DFT results

## gamma-molybdenum monocarbide (P-6m2, #187), (11-20) face, 5.8 Å film
PET-MAD-S 1.6 (machine-learned potential) results
surface energy per unit area: 3.4 J/m2

## Sr3CrN3 (P63/m), (0001) surface, 10.5 Å film
MACE-MPA-0 (machine-learned potential) results
surface energy per unit area: 0.5 J/m2